DFT results

Compound & Space group & System & Theory & Remark & Result \\
\hline
monoclinic ordered Mg$_{0.5}$Zn$_{0.5}$F$_2$ & C2/m, monoclinic & - & r²SCAN+rVV10 & - & volume per atom 12 Å³/atom \\
TlTmTe2 & R-3m & (10-14) surface, ending in Te over TlTm, from the bulk band edges & hybrid DFT (HSE06) & 4f levels left out & ionization potential (IP) 4.0 eV \\
C13H11ClCuN3 & Cmc21 & Cu vacancy, in equilibrium with the phases into which the crystal would decompose & r²SCAN+rVV10 with HSE06 band edges & further charges may be stable & ΔH$_f$ (E$_F$ = E$_{VBM}$ + E$_g$/2) 0.67 eV \\
rhombohedral AlPdSr$_2$ & R3m, rhombohedral & - & r²SCAN+rVV10 & - & shortest Pd–Al distance 2.53 Å; shortest Sr–Pd distance 3.31 Å; shortest Sr–Al distance 3.33 Å \\
rhombohedral NbLi$_7$O$_6$ & R3, rhombohedral & oxygen monovacancy, 9b position, fractional coordinates 0.05, 0.68, 0.1, optimal growth conditions for forming the defect & r²SCAN with HSE06 band edges & The perfect crystal gains by a distortion that a defect or a carrier set off in another calculation, so it is probably unstable at 0 K, and these numbers are for the undistorted form & ΔH$_f$ (E$_F$ = E$_{VBM}$ + E$_g$/2) 0.11 eV \\
orthorhombic KGeO$_5$P & Pna2$_1$, orthorhombic & hydrogen interstitial, growth conditions giving the lowest defect formation energy & r²SCAN with HSE06 band edges & - & ΔH$_f$ (E$_F$ = E$_{VBM}$ + E$_g$/2) 0.49 eV \\
orthorhombic AsPO$_5$ (001) surface & P2$_1$2$_1$2$_1$, orthorhombic & terminated by 2 O over As & DFT (r2SCAN) & - & specific surface energy 0.8 J/m2 \\
rhombohedral Ga$_4$ZnAs$_4$S (11-20) surface & R3m, rhombohedral & terminated by Ga4ZnAs4S over Ga4ZnAs4S & DFT (r2SCAN) & - & specific surface energy 0.7 J/m2 \\
pavonite (Bi$_3$AgS$_5$) & - & (001) surface, terminated by half a plane of Ag over S, from the bulk band edges & DFT (r2SCAN) & - & electron affinity 4.2 eV \\
triclinic Ag$_3$SbF$_{12}$ (001) surface & P-1, triclinic & terminated by half a plane of F over F and F, from the bulk band edges & hybrid DFT (HSE06) & - & ionization potential (IP) 8.7 eV \\
Si & - & substitutional gold dopant & r²SCAN with HSE06 band edges & - & N$_{unpaired}$ (q = +1) 0.00; N$_{unpaired}$ (q = 0) 1; N$_{unpaired}$ (q = -1) 0.00 \\
tetragonal ZnSrPF (102) surface & P4/nmm, tetragonal & terminated by ZnF over SrP, from the bulk band edges & hybrid DFT (HSE06) & - & electron affinity 2.3 eV \\